First-principles data

one Ta atom adsorbed on the Al(111) slab with an applied equibiaxial tensile strain of 3% / transition-state theory on r2SCAN+rVV10 (remark: not checked against measurements; the prefactor is assumed, and may be tenfold off) / single-path rate of place exchange between adatom and surface atom at 25 °C 1.7e+10 s⁻¹ / single-path rate of place exchange between adatom and surface atom at 100 °C 7.1e+10 s⁻¹ / single-path rate of place exchange between adatom and surface atom at 250 °C 3.8e+11 s⁻¹
cubic GaAs, (Sn_{Ga} + Mg_{Ga}) complex, charge 0, atom: Sn with 4 As at 2.57 to 2.61 Å, part of the defect / r2SCAN ΔSCF (remark: such values missed their lab check, which had only other elements; one k-point can split like atoms by about 0.3 eV) / Sn 3d BE shift referenced to the tin-on-gallium defect with charge +1 -0.26 eV / Sn 3d initial-state CLS vs. Sn_Ga (q = +1) -0.26 eV / final-state contribution to the Sn 3d core-level shift relative to Sn on the Ga site in charge state +1 0.00 eV
GeSe in the amorphous state, one N2 molecule, at one cell's bottleneck, in a ring of 10 Ge and 6 Se atoms, centred 2.32 Å from the nearest atom of the undisturbed glass, closest contact N to Se 2.79 Å / transition-state theory on r2SCAN+rVV10 (remark: not checked against measurements; a learned potential made the glass; uncertain by an order of magnitude or more; a real film may be far more permeable) / log_10 of the 25 °C dilute-gas permeability through that cell, expressed in mol s⁻¹ m⁻¹ Pa⁻¹ -31.7 / log_10 of the 200 °C dilute-gas permeability through that cell, expressed in mol s⁻¹ m⁻¹ Pa⁻¹ -25.6 / log_10 of the 400 °C dilute-gas permeability through that cell, expressed in mol s⁻¹ m⁻¹ Pa⁻¹ -22.4
baddeleyite (ZrO₂), (Fᵢ + Nb_{Zr}) complex, charge +1, spin 1/2, about C1 symmetry, nucleus: F with 2 O at 2.11 to 2.36 Å and 3 Zr at 2.25 to 2.44 Å, part of the defect, 2.11 Å from the atom with the most spin / PBEsol on HSE06 geometries (remark: a lower, rearranged state exists; in a test radical the isotropic part was over 25% off the all-electron value) / ¹⁹F isotropic hyperfine interaction A_iso 231 MHz / ¹⁹F axial hyperfine parameter (A∥ − a_iso)/2 192 MHz
Ti(0001) slab with a single Zr-for-Ti substitution at 2.2 Å depth / r2SCAN+rVV10 on rescaled rev-vdW-DF2 geometries (remark: the same calculation in rev-vdW-DF2 missed its lab check on pure metals; magnetic, but relaxed without spin) / substitution energy E_sub (Zr on the Ti site, elemental solid reference states) 0.27 eV / impurity segregation energy, E(this site) − E(same site type 4.5 Å deep) 0.05 eV
ZrHfO₄ [Pc], (V_{Zr} + W_{Hf}) complex, polar orthorhombic phase, Hf and Zr in alternate (001) planes, charge -3, spin 1/2, about C1 symmetry, nucleus: Zr with 7 O at 2.04 to 2.25 Å, 3.47 Å from the atom with the most spin / r2SCAN on HSE06 geometries (remark: hardly checked against measurements for such a metal; the isotropic part is numerically unsure by about 3 MHz; the isotropic part lacks core polarization; in a test radical the isotropic part was over 25% off the all-electron value) / ⁹¹Zr Fermi contact term A_iso -12.4 MHz
the reaction CH3CH2I* → CH2CH2I* + H* on Rh(111) precovered with 6.0 Cl per nm², 1.01 nm² cell / harmonic transition-state theory on rev-vdW-DF2 (remark: this method missed its lab check on clean surfaces' barriers; any barrier to entering the layer is left out) / log₁₀ of the reaction probability per gas-surface collision at 300 °C, without blocking by the layer -5.1
a single Cr adatom at an A step (with a square microfacet) of Pt(111) / PBEsol / distance to the nearest Pt atom at the step's foot 2.46 Å / Bader net atomic charge at the bottom of the step 0.98 e / size of the Hirshfeld local spin moment at the step foot 3.09 μB
corundum (Al₂O₃), (Si_{Al} + N_{O}) complex, charge -1, spin 1/2, about C1 symmetry, nucleus: Al with 5 O at 1.87 to 2.01 Å and 1 N at 1.92 Å, 3.25 Å from the atom with the most spin / DD-PBE0 on HSE06 geometries (remark: this charge is never the stable one) / aluminum-27 nuclear quadrupole coupling eQV_zz/h -7.47 MHz / net unpaired spin inside the atomic Voronoi polyhedron 0.005 electrons
bixbyite In2O3 [Ia-3], N on O's site next to a vacancy of In, charge +1, spin 1/2, on the In site with 6 O at a mean 2.19 Å, about C1 symmetry, nucleus: In with 5 O at 2.08 to 2.22 Å, 3.43 Å from the atom with the most spin / PBEsol on HSE06 geometries (remark: this charge is never the stable one; the sign means little, as η is near 1) / ¹¹⁵In nuclear quadrupole coupling constant 136 MHz
palladium interstitial embedded in the layer of an unsupported 2H-MoSe₂ monolayer / r2SCAN+rVV10 (remark: the same atoms are lower as another defect; not checked against measurements) / neutral defect formation energy referenced to fcc Pd 4.93 eV
the gas-phase abstraction Ta(CH3)3Cl2 + CF3 → Ta(CH2)(CH3)2Cl2 + CHF3 / transition-state theory with Eckart tunneling on ωB97M-V//ωB97X-D3(BJ) (remark: not checked against measurements) / log10(k_∞/k_coll) at 100 °C -7.6 / log10(k_∞/k_coll) at 200 °C -7.1 / log10(k_∞/k_coll) at 300 °C -6.7 / log10(k_∞/k_coll) at 400 °C -6.4
atomistic model 3 of SiO₂ on the (001) surface of silicon, Si dangling bond (backed by three Si, a centre of the Pb family) with added NH2 (charge 0; 0.1 Å into the amorphous SiO2 from the interface; nearest its centre are N at 0.2 Å, H at 1.1 Å and H at 1.1 Å) in a stack / PBEsol on HSE06 geometries (remark: atoms' shifts narrowly missed their lab check; one small model of the interface) / Si 2p ΔBE due to the defect (initial state, single atom, r = 1.5 Å from the defect centre) 0.16 eV / O 1s ΔBE due to the defect (initial state, single atom, r = 3.0 Å from the defect centre) 0.14 eV / Si 2p ΔBE due to the defect (initial state, single atom, r = 3.1 Å from the defect centre) -0.11 eV / Si 2p ΔBE due to the defect (initial state, single atom, r = 3.2 Å from the defect centre) -0.04 eV / mean defect-induced chemical shift of the oxygen 1s binding energy (initial state, 2 atoms at 3.3 Å from the defect centre) 0.04 eV / Si 2p ΔBE due to the defect (initial state, single atom, r = 3.3 Å from the defect centre) -0.14 eV
gaseous benzene (C6H6), C atom (bonded to H and 2 C; one of 6 alike), isolated-molecule calculation / all-electron r2SCAN ΔSCF on r2SCAN+rVV10 geometries / C 1s chemical shift referenced to the carbon atom bonded to 4 H in the free CH₄ molecule -0.54 eV
bixbyite Y₂O₃, (N_{O} + Al_{Y}) complex, charge +3, C1 symmetry, local vibrational mode: the 3rd highest of 6 / r2SCAN / fraction of the mode's kinetic energy on one O atom 1.77 Å from the defect Al atom 0.35 / kinetic energy distribution (KED) fraction for the Al atom in the defect 0.20 / fraction of the mode's kinetic energy on one O atom 1.78 Å from the defect Al atom 0.18 / fraction of the mode's kinetic energy on one O atom 1.76 Å from the defect Al atom 0.12 / kinetic energy distribution (KED) fraction for the N atom in the defect 0.07 / fraction of the mode's kinetic energy on one O atom 1.48 Å from the defect N atom 0.03
α-cristobalite SiO2(101) with 4.9 single silanols per nm², reaction OH* + AcOH → OAc* + H2O (surface group's replacement), 1.63 nm² cell / transition-state theory on rev-vdW-DF2//r2SCAN+rVV10 (remark: not checked against measurements) / log10(k_f/s⁻¹) at 300 °C starting from the adsorbed pre-reaction complex 1.4 / log10(k_f/s⁻¹) at 400 °C starting from the adsorbed pre-reaction complex 3.0